crystal  space group  functional  shear modulus μ [GPa]  elastic modulus [GPa]  Poisson ratio  mass density [g/cm3]  bulk modulus −V(∂P/∂V) [GPa]  A^U
Ag3TiF7  R3m  DFT (r2SCAN)  18.9  52.1  0.38  5.76  69.8  0.65